Calculated properties

formula	symmetry	system	theory	remark	result
Fe3Co	I4/mmm	neutral O interstitial, 32-atom cell, Fe-rich	PBEsol	-	defect formation enthalpy ΔHf 0.21 eV
YAlN2	Pna21	(010) surface, 14.0 Å film	optB88-vdW	-	valence band maximum below the vacuum level 4.17 eV
tetragonal Ti2Sc2Ge2N (100) surface	I4/mmm, #139	film thickness 4.0 Å	HSE06	-	N(E) within ~0.2 eV of EF 0.593 states/eV per atom
InGaN2	Cm	Ge substituting for In (site 2 of 4), 1 in 8	r²SCAN+D3(BJ)	-	substitution energy 0.68 eV
Sr2PdAg3Ga4	P-4m2	-	optB88-vdW	-	N(E) within ~0.4 eV of EF 0.505 states/eV per atom
InAl3As2Sb2	R3m	-	PBEsol	-	bulk modulus B0 58 GPa
tetragonal InNa4Br5 (100) surface	I4/m, #87	film thickness 4.8 Å	r²SCAN+D4	-	computed band gap 2.18 eV
tetragonal CuCoHf2	P4/mmm, #123	-	PBEsol	-	computed band gap 0.00 eV
orthorhombic InZnCa	Pnma, #62	neutral vacancy on the calcium sublattice, pure-element reservoirs, 24-atom supercell	optB88-vdW	doubtful: it includes the strain energy of another functional's geometry	defect formation enthalpy ΔHf 2.17 eV
rhombohedral WTi	R3, #146	-	HISS	-	N(E) within ~0.4 eV of EF 0.491 states/eV per atom
hexagonal NiFeAs	P-62m, #189	-	PBEsol	not the ground state	unit cell dimension a 5.951 Å; lattice constant c 3.487 Å
monoclinic Cu2GeSeTe2	Cm, #8	-	HSE12s	-	N(E) within ~0.4 eV of EF 0.168 states/eV per atom
triclinic Sc2GeTe4 (001) surface	P-1, #2	film thickness 19.2 Å	HSE03+SOC	-	computed lowest direct band-gap energy E_dir 0.773 eV
monoclinic Zn8AuMg3	Cm, #8	neutral zinc-on-magnesium antisite defect (next to 1 Au, 3 Mg and 12 Zn), 36-atom supercell	HSE03	-	N(E) within ~0.4 eV of EF 0.210 states/eV per atom
tetragonal RhRuBaP2 (100) surface	I-4m2, #119	film thickness 7.9 Å	r2SCAN	-	average nearest-neighbor distance ⟨dNN⟩ 2.486 Å; extent of the slab's atomic coordinates along the surface normal 6.779 Å; minimum nearest-neighbour distance 2.251 Å
tetragonal Al4Ni2PtIr	I4mm, #107	-	PBEsol	-	elastic constant C33 220.1 GPa; elastic constant C44 115.9 GPa; Poisson's ratio (Voigt–Reuss–Hill average) 0.357; vL (polycrystal) 5.306 km/s; S-wave velocity of the polycrystalline material 2.505 km/s; elastic-constant Debye temperature TD 357.5 K
rhombohedral V7Ti6	R-3m, #166	neutral vacancy on the titanium sublattice (15-fold site), 52-atom supercell	vdW-DF3-opt1	-	N(E) within ~0.4 eV of EF 1.731 states/eV per atom
auricupride (Cu3Au)	-	gold-site tungsten, 1 out of 8	LDA	-	N(E) within ~0.4 eV of EF 0.381 states/eV per atom
Pb6S5Se	P-3m1	-	DD-PBE0	-	computed largest gap near EF 0.698 eV; computed gap between the highest occupied and lowest unoccupied levels 0.698 eV
Sr2HfSnO6	I4/m	In substituting for Sn, 1 in 4	mBJ	-	total spin moment ms of the cell 0.997 Bohr magnetons; maximum atom-resolved spin moment 0.174 Bohr magnetons
rhombohedral Co6Ti7	R-3m, #166	-	r²SCAN+rVV10	-	N(E) within ~0.4 eV of EF 1.022 states/eV per atom
NbW3Mo2	P4/mmm	(101) surface, 12.0 Å film	rev-vdW-DF2	-	workfunction 4.29 eV
monoclinic ordered Cd0.4Zn0.6S0.2Se0.8 (100) surface	C2, #5	film thickness 4.6 Å	r2SCAN	-	EA 4.58 eV
tetragonal CoLaBN	P4/nmm, #129	-	HSEsol+SOC	-	computed band gap 0.00 eV
monoclinic ordered MoS1.5Te0.5	P2/m, #10	atomically thin sheet, 1L	N12-SX	-	computed band gap 2.07 eV
orthorhombic Au3Y	Pmmn, #59	-	PET-OMat-S (machine-learned potential)	-	bulk modulus B0 101 GPa
monoclinic GaY2La3Se4	Cm, #8	-	PET-OMAD-S (machine-learned potential)	-	formation energy from the elements -1.64 eV/atom
orthorhombic Au2CuAg5	Pmm2, #25	-	MACE-MPA-0 (machine-learned potential)	-	V/N 17.3 Å^3/atom
trigonal NiPtCo2Fe2	P-3m1, #164	-	HSE06	-	N(E) within ~0.2 eV of EF 0.274 states/eV per atom; degree of spin polarisation around EF -19.32 %; maximum atom-resolved spin moment 3.375 Bohr magnetons
tetragonal NiMnSrGe2 (100) surface	I-4m2, #119	film thickness 4.1 Å	HSE12s	doubtful: it includes the strain energy of another functional's geometry	E_surf 0.71 J m⁻²
chalcopyrite CuBSe2 (110) surface	-	film thickness 3.7 Å	WC	doubtful: it includes the strain energy of another functional's geometry	E_surf 0.33 J m⁻²
tetragonal Tl2FrCl3	I4/mmm, #139	neutral thallium-on-francium antisite defect, pure-element reservoirs, 30-atom supercell	LDA	doubtful: it includes the strain energy of another functional's geometry	defect formation enthalpy ΔHf 2.18 eV